Calculated properties

[r2SCAN] Fe2NiB2 (space group P4/mbm, tetragonal): reflectance (450 nm) = 53 %, reflectance (550 nm) = 52 %, reflectance (633 nm) = 53 %, reflectance (650 nm) = 54 %
[r2SCAN] Sr2ClF3 (space group P-3m1, trigonal): computed band gap = 6.7 eV